Simulation summary

Task: estimate the DD-RSH-CAM result for Au on Si's site in 3C-SiC (F-43m).
Answer: closest gold–carbon distance, charge state +2 2.09 Å, off-center displacement of Au (charge state +2) 0.02 Å, closest gold–carbon distance, charge state +1 2.10 Å, off-center displacement of Au (charge state +1) 0.01 Å, closest gold–carbon distance, charge state 0 2.13 Å and off-center displacement of Au (charge state 0) 0.01 Å